Simulation summary

PBEsol predicts that tetragonal V5Fe (space group P4/mmm) (with the lattice vectors of Ta5Fe) (remark: doubtful) has a net spin moment of 0.04 μB/atom.